Calculated properties

InAl3P4 (space group P-43m), Nb on Al's site, an ordered alloy by r2SCAN => Bader charge on Nb for defect charge state q = +2 1.63 e, Bader charge on Nb for defect charge state q = +1 1.51 e, Bader charge on Nb for defect charge state q = 0 1.35 e, Bader charge on Nb for defect charge state q = -1 1.20 e